- Si-I, zinc–germanium defect pair (Zn(Si)–Ge(Si)), charge -1, spin 1/2, about Cs symmetry, nucleus: Si with 4 Si at 2.36 Å, 3.81 Å from the atom with the most spin, mean of 2 alike: r2SCAN on HSE06 geometries (remark: sensitive to the k-mesh; the isotropic part lacks core polarization) Fermi-contact hyperfine coupling a for silicon-29 -19.5 MHz, axial spin-dipolar term b of the ²⁹Si A-tensor (A∥ = a_iso + 2b) -4.68 MHz